First-principles data

compound	case	theory	remark	result
SiH3(NMe2) adsorbed on TiN(111), with a full layer of NH in the places of the next N	coverage 1.08 per nm², intact	RPA@PBEsol//r2SCAN+rVV10	not checked against measurements; an idealized termination	E_slab+ads − E_slab − E_ads,free -0.38 eV
MeOH adsorbed on Si(111), with one H on each top Si atom	adsorbed without dissociation, 0.87/nm²	HSE06-D3//r2SCAN+rVV10	not checked against measurements	E_slab+ads − E_slab − E_ads,free -0.20 eV
SiCl2* on TiSi2(131) (C54 phase, Si/Ti termination, cell with a < b < c)	-	rev-vdW-DF2	this method missed its lab check; some starts fell apart, so it may be short-lived	chemisorption or physisorption energy (negative if bound) -3.43 eV; energy of formation from HCl(g), SiH4(g) and H2(g) -3.62 eV
[AlMe2Cl]2 adsorbed on hydroxylated α-Al2O3(0001), with 15.3 bridging OH per nm²	adsorbed without dissociation, 0.73/nm²	RPBE-D3//r2SCAN+rVV10	not checked against measurements; partly dissociated, with a bond stretched by over 18%	E_slab+ads − E_slab − E_ads,free -1.45 eV
CO2 adsorbate on Si–CH3-functionalized α-cristobalite SiO2(101) (Si–CH3: 4.9 nm⁻²)	adsorbed without dissociation, 0.61/nm²	RPBE-D3//r2SCAN+rVV10	not checked against measurements; at best metastable, as a reacted form is lower in r2SCAN+rVV10	E_slab+ads − E_slab − E_ads,free -0.23 eV
HCl on hydroxylated rutile SnO2(110) (4.7 terminal OH, 4.7 bridging OH per nm²)	adsorbed without dissociation, 0.78/nm²	RPA@PBEsol//r2SCAN+rVV10	not checked against measurements; depends on the slab's thickness; at best metastable, as a reacted form is lower in r2SCAN+rVV10	E_slab+ads − E_slab − E_ads,free -0.26 eV
SiMe4 adsorbed on bare Si0.5Ge0.5(100), with buckled dimers (p(2×2))	coverage 0.82 per nm², intact	r2SCAN+rVV10	this method missed its lab check; one random arrangement of the alloy	E_slab+ads − E_slab − E_ads,free -0.48 eV
HF adsorbed on β-Si3N4(10-10) with 4.5 NH2 and 4.5 NH per nm²	coverage 0.76 per nm², intact	rev-vdW-DF2//r2SCAN+rVV10	not checked against measurements	E_slab+ads − E_slab − E_ads,free -0.83 eV